Calculated properties

Within ωB97M-V//ωB97X-D3(BJ), the gas-phase dissociative electron attachment e⁻ + MoCpMe → MoMe + Cp⁻ (remark: not checked against measurements) is found to have a minimum energy thermochemically required for the reaction at 0 K of 1.55 eV.